Simulation summary

formula	symmetry	system	method	lattice parameter a [Å]	length of lattice vector c [Å]	density [g/cm3]	average nearest-neighbor distance ⟨dNN⟩ [Å]	shortest center-to-vertex distance in the Al coordination polyhedron [Å]	distance from aluminum to the furthest atom in its first coordination sphere [Å]
Ti5TaAl2C4	P3m1	+1.2% biaxial strain in the (0001) plane	r²SCAN	3.119	18.51	5.562	2.251	2.877	3.119